Simulation summary

Formula & Space group & System & Method & Energy difference ΔE with respect to the unstrained lattice [meV/atom] & Half-trace of the in-plane stress tensor (compression negative) [GPa] \\
\hline
tetragonal ordered Ge$_{2.5}$Si$_{0.5}$N$_4$ & No. 82 & ε$_{biax}$ = -1% in the (001) plane & PBEsol & 1.747 & -2.539 \\
hexagonal ordered AlSe$_{0.5}$S$_{0.5}$ & No. 187 & ε$_{biax}$ = -1.6% in the (0001) plane & r2SCAN+D4 & 5.192 & -2.292 \\
trigonal ordered ZnS$_{0.5}$Te$_{0.5}$ & No. 156 & under biaxial strain of -2.25% in the (11-20) plane, other dimensions fixed & PBEsol & 11.84 & -3.553 \\
MgZnO2 & P3m1 & -1.2% biaxial strain in the (0001) plane & PET-OMat-S (machine-learned potential) & 2.812 & -3.024 \\